## amorphous SiO2 with 4.1 OH per nm², band of the umbrella of CH3 bonded to N (2 modes per cell) at the reacting site before the step O-H* + (O)2Hf(C5H5)(NMe2)* → (O)3Hf(C5H5)* + HNMe2 (earlier: HfCp(NMe2)3 binds at O-H and loses NMe2 as HNMe2, then the grafted group loses NMe2 as HNMe2 to another O-H), 1.5 nm² cell
r²SCAN+rVV10 results
remark: such values missed their lab check in r2SCAN+rVV10; one small patch, and a learned potential made the glass
intensity-weighted harmonic frequency ΣI_iω_i/ΣI_i: 1443 cm^-1
harmonic freq. (deuterated, H → D): 1095 cm^-1